First-principles data

## ordered Hf0.5Zr0.5O2 (P-4m2, No. 115), shear strain of +2.25% between the [110] and [001] directions
DFT-PBE results
nearest-neighbor distance averaged over all atoms: 2.065 Å
shortest Hf–neighbor distance in the first coordination shell: 2.058 Å
maximum distance from Hf to its first-shell neighbors: 2.075 Å

## Au2O2Se (I4/mmm, No. 139), using the Bi2O2Se cell parameters
DFT-PBEsol results
nearest-neighbor distance averaged over all atoms: 2.414 Å
average Au-site bond length (4 nearest neighbors): 2.157 Å

## GeSi2 (P3m1, No. 156), using the SnSi2 cell parameters
DFT-PBE results
nearest-neighbor distance averaged over all atoms: 2.524 Å
average Ge-site bond length (4 nearest neighbors): 2.554 Å

## HfNbSeSTe2, 2D sheet, in-plane uniaxial ε = +4.8%, ⊥ shortest lattice translation, other dimensions kept constant
DFT-PBEsol results
nearest-neighbor distance averaged over all atoms: 2.641 Å
distance between the outermost atomic planes: 3.777 Å
shortest Hf–neighbor distance in the first coordination shell: 2.550 Å
maximum distance from Hf to its first-shell neighbors: 2.850 Å

## corundum-type titanium sesquioxide, under uniaxial strain of +1.5% in the [0001] direction, other dimensions fixed
DFT-PBEsol results
nearest-neighbor distance averaged over all atoms: 2.011 Å
shortest O–neighbor distance in the first coordination shell: 2.011 Å
maximum distance from O to its first-shell neighbors: 2.064 Å

## SnPt2S6 (P-3m1), +2% biaxial strain in the (0001) plane, other dimensions held
PBE+D3(BJ) results
nearest-neighbor distance averaged over all atoms: 2.473 Å
shortest Sn–neighbor distance in the first coordination shell: 2.586 Å
maximum distance from Sn to its first-shell neighbors: 2.586 Å

## rock-salt rubidium chloride (Fm-3m, No. 225), biaxially strained by +3% in the (001) plane, cell otherwise fixed
DFT-PBEsol results
nearest-neighbor distance averaged over all atoms: 3.272 Å
shortest Rb–neighbor distance in the first coordination shell: 3.272 Å
maximum distance from Rb to its first-shell neighbors: 3.370 Å

## TiVO4 (I-4m2), -3% biaxial strain in the (110) plane, other dimensions held
DFT-PBE results
nearest-neighbor distance averaged over all atoms: 1.891 Å
shortest Ti–neighbor distance in the first coordination shell: 1.898 Å
maximum distance from Ti to its first-shell neighbors: 2.011 Å

## cubic fluorite stannic oxide, using the ZrO2 cell parameters
DFT-PBE results
nearest-neighbor distance averaged over all atoms: 2.214 Å
average Sn-site bond length (8 nearest neighbors): 2.214 Å

## ordered Cs0.5Rb0.5ScSe2 (C2/m, No. 12), under uniaxial strain of -1.5% in the [001] direction, other dimensions fixed
DFT-PBE results
nearest-neighbor distance averaged over all atoms: 2.922 Å
shortest Se–neighbor distance in the first coordination shell: 2.738 Å
maximum distance from Se to its first-shell neighbors: 2.775 Å

## Al4NbRu5 (P4/m, No. 83), shear strain of +4.5% between the [110] and [001] directions
DFT-PBEsol results
nearest-neighbor distance averaged over all atoms: 2.550 Å
shortest Al–neighbor distance in the first coordination shell: 2.537 Å
maximum distance from Al to its first-shell neighbors: 2.670 Å

## ordered Sr0.5Ca1.5HgSn (P-4m2, No. 115), under uniaxial strain of +3% in the [001] direction, other dimensions fixed
DFT-PBE results
nearest-neighbor distance averaged over all atoms: 3.385 Å
shortest Sn–neighbor distance in the first coordination shell: 3.365 Å
maximum distance from Sn to its first-shell neighbors: 4.147 Å

## SnSi3O8 (C2/m), -3% biaxial strain in the (010) plane, other dimensions held
DFT-r2SCAN results
nearest-neighbor distance averaged over all atoms: 1.762 Å
shortest Sn–neighbor distance in the first coordination shell: 1.973 Å
maximum distance from Sn to its first-shell neighbors: 1.986 Å

## AgCu5Sn2 (Pm, No. 6), biaxially strained by +2% in the (010) plane, cell otherwise fixed
DFT-PBEsol results
nearest-neighbor distance averaged over all atoms: 2.661 Å
shortest Ag–neighbor distance in the first coordination shell: 2.687 Å
maximum distance from Ag to its first-shell neighbors: 3.029 Å

## ordered Mg2Ge0.5Si0.5O4 (F-43m, No. 216), using the Mg4SnSiO8 cell parameters
DFT-r2SCAN results
nearest-neighbor distance averaged over all atoms: 1.844 Å
average Ge-site bond length (4 nearest neighbors): 1.799 Å

## Sn2Bi2Te5 (Cm, No. 8), using the Ge2Bi2Te5 cell parameters
DFT-PBEsol results
nearest-neighbor distance averaged over all atoms: 3.009 Å
average Sn-site bond length (6 nearest neighbors): 3.072 Å